DFT results

polar o-Hf0.5Zr0.5O2 with 6.25% of the cations replaced by Yb and 1.56% of the O sites left vacant as compensation, zero external stress, one special quasi-random Hf15Zr15Yb2O63 cell, domain-wall-free switching with interchange of the spacer and polar layers; DFT-r2SCAN (remark: the same calculation in r2SCAN+rVV10 missed its lab check; real films switch at far lower fields); intrinsic Ec from the steepest slope of the path (forward): 10.4 MV/cm; ideal coercive field from the steepest point of the switching energy profile, backward: 9.5 MV/cm
wurtzite GaN doped with 50% Lu on the cation sites, zero stress, single Ga24Lu24N48 SQS, homogeneous polarization switching via the nonpolar h-BN-like phase; DFT-PBEsol (remark: the same calculation in r2SCAN+rVV10 missed its lab check; real films switch at far lower fields); intrinsic Ec from the steepest slope of the path (forward): 11.1 MV/cm; ideal coercive field from the steepest point of the switching energy profile, backward: 11.0 MV/cm
wurtzite GaN doped with 8.33% Y on the cation sites, uniform switching path through layered-hexagonal, (0001) film, ε_biax = +1%, one quasirandom Ga44Y4N48 cell; DFT-r2SCAN (remark: the same calculation in r2SCAN+rVV10 missed its lab check; real films switch at far lower fields); intrinsic Ec from the steepest slope of the path (forward): 37.8 MV/cm; ideal coercive field from the steepest point of the switching energy profile, backward: 37.9 MV/cm
wurtzite Al0.75Sc0.25N doped with 8.33% B on the cation sites, uniform switching path through layered-hexagonal, (0001) film, ε_biax = +3%, one quasirandom Al32Sc12B4N48 cell; DFT-r2SCAN (remark: the same calculation in r2SCAN+rVV10 missed its lab check; real films switch at far lower fields); intrinsic Ec from the steepest slope of the path (forward): 16.4 MV/cm; ideal coercive field from the steepest point of the switching energy profile, backward: 19.9 MV/cm
wurtzite AlN doped with 41.7% Er on the cation sites, zero stress, single Al28Er20N48 SQS, homogeneous polarization switching via the nonpolar h-BN-like phase; DFT-r2SCAN (remark: the same calculation in r2SCAN+rVV10 missed its lab check; real films switch at far lower fields); intrinsic Ec from the steepest slope of the path (forward): 16.2 MV/cm; ideal coercive field from the steepest point of the switching energy profile, backward: 18.9 MV/cm
polar orthorhombic ZrO2 (space group Pca2_1) with 6.25% of the cations replaced by Y and 6.25% by Ta, ε = -2% (biaxial), (001) film, Zr28Y2Ta2O64 SQS supercell, uniform P reversal, spacer and polar layers trading places; r2SCAN+rVV10 (remark: this method missed its lab check; real films switch at far lower fields); intrinsic Ec from the steepest slope of the path (forward): 10.1 MV/cm; ideal coercive field from the steepest point of the switching energy profile, backward: 10.8 MV/cm
Te-doped polar orthorhombic ZrO2 (Pca2₁) with Te on 3.12% of cation sites, zero external stress, one special quasi-random Zr31TeO64 cell, domain-wall-free switching with interchange of the spacer and polar layers; DFT-PBEsol (remark: the same calculation in r2SCAN+rVV10 missed its lab check; another path to the same state is lower; real films switch at far lower fields); intrinsic Ec from the steepest slope of the path (forward): 16.4 MV/cm; ideal coercive field from the steepest point of the switching energy profile, backward: 16.4 MV/cm
wurtzite GaN with Gd on 8.33% of the cation sites, stress-free, one quasi-random Ga44Gd4N48 cell, uniform polarization reversal through the layered hexagonal structure; DFT-r2SCAN (remark: the same calculation in r2SCAN+rVV10 missed its lab check; real films switch at far lower fields); intrinsic Ec from the steepest slope of the path (forward): 35.1 MV/cm; ideal coercive field from the steepest point of the switching energy profile, backward: 35.0 MV/cm
polar o-ZrO2 with 6.25% of the cations replaced by Al and 1.56% of the O sites left vacant as compensation, zero pressure, single Zr30Al2O63 SQS realization, uniform (no nucleation or domain walls) switching via Pbcm with through-plane O displacement past the cations; DFT-PBEsol (remark: the same calculation in r2SCAN+rVV10 missed its lab check; real films switch at far lower fields); intrinsic Ec from the steepest slope of the path (forward): 16.0 MV/cm; ideal coercive field from the steepest point of the switching energy profile, backward: 13.1 MV/cm
wurtzite GaN doped with 33.3% In on the cation sites, zero stress, single Ga32In16N48 SQS, homogeneous polarization switching via the nonpolar h-BN-like phase; r2SCAN+rVV10 (remark: this method missed its lab check; real films switch at far lower fields); intrinsic Ec from the steepest slope of the path (forward): 35.8 MV/cm; ideal coercive field from the steepest point of the switching energy profile, backward: 36.2 MV/cm
Te-doped polar orthorhombic ZrO2 (Pca2₁) with Te on 12.5% of cation sites, zero pressure, single Zr28Te4O64 SQS realization, uniform (no nucleation or domain walls) switching via Pbcm with through-plane O displacement past the cations; DFT-r2SCAN (remark: the same calculation in r2SCAN+rVV10 missed its lab check; real films switch at far lower fields); intrinsic Ec from the steepest slope of the path (forward): 16.4 MV/cm; ideal coercive field from the steepest point of the switching energy profile, backward: 17.7 MV/cm
polar orthorhombic ZrO2 whose cation sites are 3.12% Y and 3.12% Sc, with 1.56% of the O sites vacant to compensate, stress-free, one Zr30YScO63 SQS, homogeneous ferroelectric reversal along the tetragonal-mediated path; DFT-PBEsol (remark: the same calculation in r2SCAN+rVV10 missed its lab check; real films switch at far lower fields); intrinsic Ec from the steepest slope of the path (forward): 8.4 MV/cm; ideal coercive field from the steepest point of the switching energy profile, backward: 7.4 MV/cm
wurtzite AlN doped with Sc (16.7% of all cation sites), with the dopants filling adjacent c-planes in sequence, stress: 0, cell: Al40Sc8N48, polarization switching: homogeneous, path: via layered hexagonal; DFT-PBEsol (remark: the same calculation in r2SCAN+rVV10 missed its lab check; real films switch at far lower fields); intrinsic Ec from the steepest slope of the path (forward): 20.3 MV/cm; ideal coercive field from the steepest point of the switching energy profile, backward: 20.2 MV/cm
polar Pca2₁ orthorhombic HfO2, film orientation (111), biaxial strain 0%, switching mode uniform, path with polar and spacer layers exchanged; DFT-r2SCAN (remark: the same calculation in r2SCAN+rVV10 missed its lab check; another path to the same state is lower; real films switch at far lower fields); intrinsic Ec from the steepest slope of the path (forward): 14.4 MV/cm; ideal coercive field from the steepest point of the switching energy profile, backward: 14.5 MV/cm
polar o-Hf0.5Zr0.5O2 with 3.12% of the cations replaced by Mn and 1.56% of the O sites left vacant as compensation, zero pressure, single Zr16Hf15MnO63 SQS realization, uniform (no nucleation or domain walls) switching via Pbcm with through-plane O displacement past the cations; DFT (LDA) (remark: the same calculation in r2SCAN+rVV10 missed its lab check; real films switch at far lower fields); intrinsic Ec from the steepest slope of the path (forward): 15.9 MV/cm; ideal coercive field from the steepest point of the switching energy profile, backward: 15.9 MV/cm
wurtzite AlN with In on 8.33% of the cation sites, (0001) film at +2% biaxial strain, one quasi-random Al44In4N48 cell, uniform polarization reversal through the layered hexagonal structure; DFT (LDA) (remark: the same calculation in r2SCAN+rVV10 missed its lab check; real films switch at far lower fields); intrinsic Ec from the steepest slope of the path (forward): 29.5 MV/cm; ideal coercive field from the steepest point of the switching energy profile, backward: 29.4 MV/cm
polar orthorhombic (Pca21) HfO2 with La on 6.25% of the cation sites and compensating vacancies on 1.56% of the O sites, with the dopants filling adjacent cation planes in turn, normal to the polar phase's c axis, stress-free, Hf30La2O63 cell, uniform polarization reversal with oxygen crossing the cation planes, through Pbcm; DFT (LDA) (remark: the same calculation in r2SCAN+rVV10 missed its lab check; real films switch at far lower fields); intrinsic Ec from the steepest slope of the path (forward): 17.1 MV/cm; ideal coercive field from the steepest point of the switching energy profile, backward: 17.1 MV/cm
Te-doped polar orthorhombic HfO2 (Pca2₁) with Te on 6.25% of cation sites, stress-free, one Hf30Te2O64 SQS, homogeneous ferroelectric reversal along the tetragonal-mediated path; DFT-PBEsol (remark: the same calculation in r2SCAN+rVV10 missed its lab check; the tetragonal structure is distorted; real films switch at far lower fields); intrinsic Ec from the steepest slope of the path (forward): 22.0 MV/cm; ideal coercive field from the steepest point of the switching energy profile, backward: 22.2 MV/cm
wurtzite Al0.75Sc0.25N with 4.17% Zn on the cation sublattice and 4.17% O on the anion sublattice, zero stress, single Al34Sc12Zn2N46O2 SQS, homogeneous polarization switching via the nonpolar h-BN-like phase; DFT (LDA) (remark: the same calculation in r2SCAN+rVV10 missed its lab check; real films switch at far lower fields); intrinsic Ec from the steepest slope of the path (forward): 14.2 MV/cm; ideal coercive field from the steepest point of the switching energy profile, backward: 13.6 MV/cm
polar orthorhombic ZrO2 (space group Pca2_1) with 6.25% of the cations replaced by Y and 6.25% by Nb, zero pressure, single Zr28Y2Nb2O64 SQS realization, uniform (no nucleation or domain walls) switching via Pbcm with through-plane O displacement past the cations; DFT-r2SCAN (remark: the same calculation in r2SCAN+rVV10 missed its lab check; real films switch at far lower fields); intrinsic Ec from the steepest slope of the path (forward): 14.3 MV/cm; ideal coercive field from the steepest point of the switching energy profile, backward: 14.2 MV/cm
Ge-doped polar orthorhombic Hf0.5Zr0.5O2 (Pca2₁) with Ge on 6.25% of cation sites, ε = +1% (biaxial), (001) film, Hf15Zr15Ge2O64 SQS supercell, uniform P reversal, spacer and polar layers trading places; DFT-PBEsol (remark: the same calculation in r2SCAN+rVV10 missed its lab check; real films switch at far lower fields); intrinsic Ec from the steepest slope of the path (forward): 21.3 MV/cm; ideal coercive field from the steepest point of the switching energy profile, backward: 22.8 MV/cm
polar orthorhombic (Pca21) Hf0.5Zr0.5O2 with Er on 12.5% of the cation sites and compensating vacancies on 3.12% of the O sites, stress-free, one quasi-random Hf14Zr14Er4O62 cell, uniform polarization reversal with the polar and spacer layers swapping roles; r2SCAN+rVV10 (remark: this method missed its lab check; real films switch at far lower fields); intrinsic Ec from the steepest slope of the path (forward): 5.9 MV/cm; ideal coercive field from the steepest point of the switching energy profile, backward: 2.2 MV/cm
wurtzite Al0.67Sc0.33N doped with Be on 12.5% of cation sites and charge-compensated by vacancies on 4.17% of the N sites, zero stress, single Al26Sc16Be6N46 SQS, homogeneous polarization switching via the nonpolar h-BN-like phase; DFT (LDA) (remark: the same calculation in r2SCAN+rVV10 missed its lab check; real films switch at far lower fields); intrinsic Ec from the steepest slope of the path (forward): 9.3 MV/cm; ideal coercive field from the steepest point of the switching energy profile, backward: 8.8 MV/cm
Ce-doped polar orthorhombic Hf0.5Zr0.5O2 (Pca2₁) with Ce on 6.25% of cation sites, (111) layer under equibiaxial strain of -3%, one Hf15Zr15Ce2O64 special quasi-random cell, domain-wall-free switching through Pbcm with oxygen displaced across the cation layers; DFT (LDA) (remark: the same calculation in r2SCAN+rVV10 missed its lab check; real films switch at far lower fields); intrinsic Ec from the steepest slope of the path (forward): 16.1 MV/cm; ideal coercive field from the steepest point of the switching energy profile, backward: 14.5 MV/cm
wurtzite GaN with Mg on 12.5% of the cation sites and Hf on 12.5% of the cation sites, stress-free, one quasi-random Ga36Mg6Hf6N48 cell, uniform polarization reversal through the layered hexagonal structure; DFT (LDA) (remark: the same calculation in r2SCAN+rVV10 missed its lab check; real films switch at far lower fields); intrinsic Ec from the steepest slope of the path (forward): 23.8 MV/cm; ideal coercive field from the steepest point of the switching energy profile, backward: 25.2 MV/cm
calcium- and hafnium-codoped wurtzite AlN, with 8.33% and 8.33% of cation sites occupied, respectively, zero stress, single Al40Ca4Hf4N48 SQS, homogeneous polarization switching via the nonpolar h-BN-like phase; DFT (LDA) (remark: the same calculation in r2SCAN+rVV10 missed its lab check; real films switch at far lower fields); intrinsic Ec from the steepest slope of the path (forward): 20.0 MV/cm; ideal coercive field from the steepest point of the switching energy profile, backward: 18.0 MV/cm
wurtzite ZnO with Mg on 16.7% of the cation sites, (0001) film at 0% biaxial strain, one quasi-random Zn40Mg8O48 cell, uniform polarization reversal through the layered hexagonal structure; DFT (LDA) (remark: the same calculation in r2SCAN+rVV10 missed its lab check; real films switch at far lower fields); intrinsic Ec from the steepest slope of the path (forward): 27.6 MV/cm; ideal coercive field from the steepest point of the switching energy profile, backward: 27.6 MV/cm
wurtzite Al0.67Sc0.33N doped with 8.33% Ga on the cation sites, uniform switching path through layered-hexagonal, (0001) film, ε_biax = 0%, one quasirandom Al28Sc16Ga4N48 cell; DFT-PBEsol (remark: the same calculation in r2SCAN+rVV10 missed its lab check; real films switch at far lower fields); intrinsic Ec from the steepest slope of the path (forward): 19.7 MV/cm; ideal coercive field from the steepest point of the switching energy profile, backward: 19.8 MV/cm
polar orthorhombic ZrO2 whose cation sites are 6.25% Y and 6.25% Sc, with 3.12% of the O sites vacant to compensate, zero external stress, one special quasi-random Zr28Y2Sc2O62 cell, domain-wall-free switching with interchange of the spacer and polar layers; r2SCAN+rVV10 (remark: this method missed its lab check; a more distorted form of the stress-free polar phase is lower; real films switch at far lower fields); intrinsic Ec from the steepest slope of the path (forward): 6.3 MV/cm; ideal coercive field from the steepest point of the switching energy profile, backward: 3.8 MV/cm
polar orthorhombic (Pca21) Hf0.5Zr0.5O2 with Ce on 6.25% of the cation sites, stress-free, one quasi-random Hf15Zr15Ce2O64 cell, uniform polarization reversal with oxygen crossing the cation planes, through Pbcm; r2SCAN+rVV10 (remark: this method missed its lab check; real films switch at far lower fields); intrinsic Ec from the steepest slope of the path (forward): 15.1 MV/cm; ideal coercive field from the steepest point of the switching energy profile, backward: 15.1 MV/cm
wurtzite AlN doped with 41.7% In on the cation sites, zero stress, single Al28In20N48 SQS, homogeneous polarization switching via the nonpolar h-BN-like phase; DFT (LDA) (remark: the same calculation in r2SCAN+rVV10 missed its lab check; real films switch at far lower fields); intrinsic Ec from the steepest slope of the path (forward): 34.1 MV/cm; ideal coercive field from the steepest point of the switching energy profile, backward: 34.7 MV/cm
polar orthorhombic (Pca21) ZrO2 with Sn on 3.12% of the cation sites and uncompensated vacancies on 1.56% of the O sites, stress-free, one quasi-random Zr31SnO63 cell, uniform polarization reversal through the tetragonal structure; DFT-r2SCAN (remark: the same calculation in r2SCAN+rVV10 missed its lab check; real films switch at far lower fields); intrinsic Ec from the steepest slope of the path (forward): 8.1 MV/cm; ideal coercive field from the steepest point of the switching energy profile, backward: 4.1 MV/cm